Computed values

Si(100)-(2×1) surface with every surface dimer terminated by one H per atom, etch step (*Ge)2(*SiH)SiH + H2O2(g) → (*Ge)(*SiH)SiH(OH) + *Ge(OH) (H2O2 breaking the Si-Ge back bond; Ge in place of two of the site's Si neighbours), periodic surface cell, 1.18 nm² in area by r2SCAN+rVV10 (remark: not checked against measurements) => initial-state adsorption energy E_ads (negative values indicate binding) -0.31 eV, reaction energy ΔEr from the isolated reactants to the product -3.49 eV, reaction energy ΔE = E(product) − E(separated reactants), most favorable site found -3.73 eV
otherwise H-covered Si(001)-2×1, reaction GeH4(g) → GeH3* + H* (dissociative adsorption; GeH3 goes to the Ge atom and H to the Si atom) at the two atoms of one dimer (bare Si and bare Ge), 2.36 nm² cell by HSE06-D3(BJ)//r2SCAN+rVV10 (remark: not checked against measurements) => binding energy before reaction (negative if bound) -0.47 eV, overall reaction energy, from the separated reactants to the product -2.35 eV
β-Si₃N₄(0001) surface with 6.0 NH₂ groups and 6.0 NH groups per nm², etch step (*N)2(*NH)SiF + HF(g) → (*N)2SiF2···*NH2 (HF adding across the Si-N back bond (to *NH); biaxially strained by +2%), simulation box with 1.56 nm² in-plane area by r2SCAN+rVV10 (remark: not checked against measurements) => binding energy of the reactant to the surface (negative if bound) -0.52 eV, energy of the product state with respect to the non-interacting reactants 0.07 eV, reaction energy E_rxn of product formation at the best site located, referenced to infinitely separated reactants -0.02 eV
otherwise H-covered Ge(110), reaction Ge2H6(g) → GeH3* + GeH3* (dissociative adsorption) at two bonded surface atoms (bare Ge and bare Ge), 1.36 nm² cell by rev-vdW-DF2//r2SCAN+rVV10 (remark: not checked against measurements) => binding energy before reaction (negative if bound) -0.38 eV, E_rxn at the most stable site found (product vs. separated reactants) -1.59 eV